Calculated properties

formula & space group & system & theory & remark & result \\
\hline
monoclinic ZrO$_{2}$ & P2$_{1}$/c, No. 14 & Tc at the Zr position (Tc$_{Zr}$), charge +1, spin 1, about C1 symmetry, nucleus: O with 1 Tc at 2.13 Å, 3 Zr at 2.20 to 2.31 Å and 1 O at 2.42 Å, 2.13 Å from the atom with the most spin & DFT-HSE06 & - & isotropic ¹⁷O hyperfine coupling a 1.82 MHz; axial ¹⁷O hyperfine coupling b (A∥ = a + 2b) 3.44 MHz; quadrupole coupling eQVzz/h of ¹⁷O -4.31 MHz; field-gradient asymmetry η 0.17; net spin on the atom (in its Voronoi cell) -0.003 electrons; net s spin on the atom (in its PAW sphere) -0.001 electrons \\
ordered Hf$_{0.5}$Zr$_{0.5}$O$_{2}$ & Pc, No. 7 & W at the Hf position (W$_{Hf}$), polar orthorhombic phase, Hf and Zr in alternate (001) planes, charge +1, spin 1/2, about C1 symmetry, nucleus: O with 1 W at 2.03 Å, 1 Hf at 2.09 Å and 1 Zr at 2.20 Å, 2.03 Å from the atom with the most spin & DFT-HSE06 & - & isotropic ¹⁷O hyperfine coupling a 1.42 MHz; axial ¹⁷O hyperfine coupling b (A∥ = a + 2b) -3.76 MHz; quadrupole coupling eQVzz/h of ¹⁷O 3.08 MHz; field-gradient asymmetry η 0.86; net spin on the atom (in its Voronoi cell) 0.025 electrons; net p spin on the atom (in its PAW sphere) 0.003 electrons \\
rutile SnO$_{2}$ & - & Ru at the Sn position (Ru$_{Sn}$), charge 0, spin 1, about D2h symmetry, nucleus: O with 3 Sn at 2.06 to 2.07 Å, 4.25 Å from the atom with the most spin, mean of 8 alike & r2SCAN on HSE06 geometries & in a test radical the isotropic part was over 25% off the all-electron value & isotropic ¹⁷O hyperfine coupling a -0.91 MHz; axial ¹⁷O hyperfine coupling b (A∥ = a + 2b) -0.36 MHz \\
antiferrodistortive SrTiO$_{3}$ & - & Os at the Ti position (Os$_{Ti}$), charge +1, spin 3/2, about C1 symmetry, nucleus: O with 1 Os at 1.93 Å, 1 Ti at 2.06 Å and 2 Sr at 2.73 to 2.75 Å, 1.93 Å from the atom with the most spin & r2SCAN on HSE06 geometries & some of the distortion may be the host's own; in a test radical the isotropic part was over 25% off the all-electron value & isotropic ¹⁷O hyperfine coupling a -6.65 MHz; axial ¹⁷O hyperfine coupling b (A∥ = a + 2b) 4.22 MHz \\